First-principles data

Q: What does r2SCAN give for BaSr3Zr4O12 (space group Pm)?
A: The E_g (r2SCAN, no SOC) is 4.12 eV.

Task: estimate the r2SCAN result for monoclinic lithium aluminum amide (space group P2₁/c).
Answer: E_g (r2SCAN, no SOC) 4.01 eV